Simulation summary

r²SCAN gives a Zn atom (bonded to 4 O at 1.92 to 2.12 Å) in InGaZnO$_{4}$ with an amorphous structure (sample 5, generated by quenching, no defect introduced) (remark: such values missed their lab check; a learned potential made the glass) a ⁶⁷Zn quadrupole coupling C_Q (eQV_zz/h) of 22.3 MHz and an asymmetry parameter η of the electric field gradient tensor of 0.62. ωB97M-V//r2SCAN+rVV10 gives (1,3-cyclohexadiene)(p-cymene)ruthenium adsorbed on methylated amorphous SiO$_{2}$ with 2.8 Si-CH$_{3}$/nm² and 1.4 OH/nm² (model of SiOCH) (lateral cell area: 1.45 nm²) (remark: not checked against measurements; one patch of a glass that a learned potential made; the slab may have a lower form) a molecular ΔE$_{ads}$ (negative for binding) of -1.08 eV.